With ωB97M-V//ωB97X-D3(BJ), we obtain for gaseous Sc(allyl)3 (name: tris(allyl)scandium) a C 2p AO contribution to the excess-electron MO (optimized anion) of 39 %, a Sc 3d AO contribution to the excess-electron MO (optimized anion) of 38 %, a Sc 4s AO contribution to the excess-electron MO (optimized anion) of 6 %, a share of the attached electron's orbital in the relaxed anion not accounted for by the isolated atoms' occupied shells of 13 % and a r_rms (added-electron orbital, anion at its optimized geometry) of 2.1 Å.
With r2SCAN, we obtain for an O atom (bonded to 4 In; 2.90 Å from the defect) at an O vacancy (charge +2; the missing O was bonded to 2 In and 1 Ga; nearest metals Ga at 2.1 Å, In at 2.2 Å, In at 2.3 Å, In at 3.1 Å and Zn at 3.4 Å) in amorphous 3:1:1 indium-gallium-zinc oxide (remark: not checked against measurements; a learned potential made the glass; without the cell's charged background, about 0.2 eV higher per unit of positive charge; with the core hole its sign may differ) an initial-state O 1s core-level binding energy shift relative to the O average in the defect-free film of 0.42 eV and an O 1s binding energy shift in the initial-state approximation, relative to the same atom without the defect of 0.14 eV.